We ran rev-vdW-DF2 on Co(CH2CHCH2)(CO)3 on Co/Si-terminated CoSi(100) with 2.6 preadsorbed N(CH3)2 per nm² (in-plane cell area 1.56 nm²) (remark: an adsorbed state may be short-lived) and found that its C-C bond length within the adsorbate is 1.41 Å and its longest C-O bond length within the adsorbate is 1.22 Å.